Simulation summary

rock-salt LiCl in Fm-3m, no. 225, (001)-plane biaxial strain: +1.2% by GGA-PBEsol → conduction-band effective mass 0.46 m_e
calcite-type ZnCO3 by rSCAN → conduction-band effective mass 0.70 m_e
Li2PdO2 in Immm, no. 71 by LAK → conduction-band effective mass 0.97 m_e
SnO2 in P-3m1, no. 164 by PBE+D3(BJ) → conduction-band effective mass 0.28 m_e; vs expt.: SnO2 (P42/mnm): electron mass = 0.3 m_e (density-of-states)